## NbPd6Au in P4/mmm, tetragonal
r²SCAN results
mean Bader basin volume (Nb): 12.4 Å³
mean Bader basin volume (Pd): 15.5 Å³
mean Bader basin volume (Au): 17.9 Å³

## C9H16O5 in P21
r2SCAN+rVV10 results
mean Bader basin volume (C): 7.0 Å³
mean Bader basin volume (H): 5.7 Å³
mean Bader basin volume (O): 14.3 Å³

## La2Pd4InP3 in P-4m2, tetragonal
r²SCAN results
mean Bader basin volume (La): 20.9 Å³
mean Bader basin volume (Pd): 18.5 Å³
mean Bader basin volume (In): 18.4 Å³
mean Bader basin volume (P): 18.6 Å³

## CrNiSi in P-62m
r²SCAN results
mean Bader basin volume (Cr): 10.6 Å³
mean Bader basin volume (Ni): 12.5 Å³
mean Bader basin volume (Si): 13.6 Å³

## Sb2AsP in Cm
r2SCAN+rVV10 results
mean Bader basin volume (Sb): 26.8 Å³
mean Bader basin volume (As): 26.2 Å³
mean Bader basin volume (P): 25.6 Å³

## CaRh2Ga2 in I4/mmm, tetragonal
r²SCAN results
mean Bader basin volume (Ca): 13.8 Å³
mean Bader basin volume (Rh): 21.5 Å³
mean Bader basin volume (Ga): 16.9 Å³

## potassium hydrosulfide in P21/m, monoclinic
r²SCAN results
mean Bader basin volume (K): 22.3 Å³
mean Bader basin volume (H): 7.5 Å³
mean Bader basin volume (S): 39.5 Å³

## Hf2ZrAg in P4/mmm
r²SCAN results
mean Bader basin volume (Hf): 21.1 Å³
mean Bader basin volume (Zr): 18.9 Å³
mean Bader basin volume (Ag): 23.1 Å³

## Ba10YBi9O30 in P-1
r²SCAN results
mean Bader basin volume (Ba): 23.8 Å³
mean Bader basin volume (Y): 12.2 Å³
mean Bader basin volume (Bi): 14.2 Å³
mean Bader basin volume (O): 14.8 Å³

## C20H14O2S2 in C2/c, monoclinic
r2SCAN+rVV10 results
mean Bader basin volume (C): 10.3 Å³
mean Bader basin volume (H): 6.6 Å³
mean Bader basin volume (O): 16.4 Å³
mean Bader basin volume (S): 21.8 Å³

## CaHf2Rh3 in P4/mmm
r²SCAN results
mean Bader basin volume (Ca): 13.6 Å³
mean Bader basin volume (Hf): 12.9 Å³
mean Bader basin volume (Rh): 23.6 Å³

## MgCdS2 in I-42d, tetragonal
r²SCAN results
mean Bader basin volume (Mg): 6.4 Å³
mean Bader basin volume (Cd): 20.6 Å³
mean Bader basin volume (S): 34.4 Å³

## Ti2Zn2C in R-3m, rhombohedral
r²SCAN results
mean Bader basin volume (Ti): 10.2 Å³
mean Bader basin volume (Zn): 18.5 Å³
mean Bader basin volume (C): 12.5 Å³

## Pd2TeO6 in P42/mnm, tetragonal
r²SCAN results
mean Bader basin volume (Pd): 11.8 Å³
mean Bader basin volume (Te): 10.1 Å³
mean Bader basin volume (O): 11.6 Å³

## SmMgGa in P-62m, hexagonal
r²SCAN results
mean Bader basin volume (Sm): 22.1 Å³
mean Bader basin volume (Mg): 8.5 Å³
mean Bader basin volume (Ga): 39.7 Å³

## C3H9Br2N in P21/c, monoclinic
r2SCAN+rVV10 results
mean Bader basin volume (C): 9.0 Å³
mean Bader basin volume (H): 5.6 Å³
mean Bader basin volume (N): 10.8 Å³
mean Bader basin volume (Br): 38.2 Å³

## Er4Rh7Sb6 in Im-3m, cubic
r²SCAN results
mean Bader basin volume (Er): 15.1 Å³
mean Bader basin volume (Rh): 19.3 Å³
mean Bader basin volume (Sb): 22.2 Å³

## Tb3Ni7B2 in P63/mmc, hexagonal
r²SCAN results
mean Bader basin volume (Tb): 15.6 Å³
mean Bader basin volume (Ni): 13.4 Å³
mean Bader basin volume (B): 8.0 Å³

## Ca5In4Ga in P4/mmm, tetragonal
r²SCAN results
mean Bader basin volume (Ca): 15.4 Å³
mean Bader basin volume (In): 40.5 Å³
mean Bader basin volume (Ga): 35.8 Å³

## Hf2VCr3 in R-3m, rhombohedral
r²SCAN results
mean Bader basin volume (Hf): 15.3 Å³
mean Bader basin volume (V): 14.1 Å³
mean Bader basin volume (Cr): 16.2 Å³

## K2HgSiS4 in C2, monoclinic
r2SCAN+rVV10 results
mean Bader basin volume (K): 20.8 Å³
mean Bader basin volume (Hg): 25.2 Å³
mean Bader basin volume (Si): 6.0 Å³
mean Bader basin volume (S): 32.1 Å³

## NaCaBiCl6 in P-31c, trigonal
r2SCAN+rVV10 results
mean Bader basin volume (Na): 9.6 Å³
mean Bader basin volume (Ca): 13.0 Å³
mean Bader basin volume (Bi): 20.2 Å³
mean Bader basin volume (Cl): 34.2 Å³

## AgPt2Se4 in P2/m, monoclinic
r²SCAN results
mean Bader basin volume (Ag): 22.0 Å³
mean Bader basin volume (Pt): 19.1 Å³
mean Bader basin volume (Se): 24.1 Å³

## Pd5Cu2 in C2/c, monoclinic
r²SCAN results
mean Bader basin volume (Pd): 15.2 Å³
mean Bader basin volume (Cu): 11.2 Å³

## Ti5TaCo6 in Immm, orthorhombic
r²SCAN results
mean Bader basin volume (Ti): 9.9 Å³
mean Bader basin volume (Ta): 15.1 Å³
mean Bader basin volume (Co): 16.3 Å³

## C5H11IN2OS in P-1, triclinic
r2SCAN+rVV10 results
mean Bader basin volume (C): 9.4 Å³
mean Bader basin volume (H): 4.9 Å³
mean Bader basin volume (O): 20.4 Å³
mean Bader basin volume (N): 13.6 Å³
mean Bader basin volume (S): 25.6 Å³
mean Bader basin volume (I): 52.7 Å³

## oxygen in P42/mnm, tetragonal
r2SCAN+rVV10 results
mean Bader basin volume (O): 14.9 Å³

## Y3InO in P1, triclinic
r2SCAN+rVV10 results
mean Bader basin volume (Y): 22.3 Å³
mean Bader basin volume (In): 42.8 Å³
mean Bader basin volume (O): 14.3 Å³

## C18H14O in P-1, triclinic
r2SCAN+rVV10 results
mean Bader basin volume (C): 10.5 Å³
mean Bader basin volume (H): 6.8 Å³
mean Bader basin volume (O): 18.2 Å³

## Tl4Ca3Cl10 in I4/mmm, tetragonal
r2SCAN+rVV10 results
mean Bader basin volume (Tl): 35.0 Å³
mean Bader basin volume (Ca): 12.2 Å³
mean Bader basin volume (Cl): 33.1 Å³

## Sr3ScTa2O9 in P-3m1
r²SCAN results
mean Bader basin volume (Sr): 16.7 Å³
mean Bader basin volume (Sc): 8.0 Å³
mean Bader basin volume (Ta): 9.2 Å³
mean Bader basin volume (O): 13.5 Å³

## KIn(SeO3)2 in Pnma
r²SCAN results
mean Bader basin volume (K): 19.0 Å³
mean Bader basin volume (In): 11.6 Å³
mean Bader basin volume (Se): 16.5 Å³
mean Bader basin volume (O): 15.3 Å³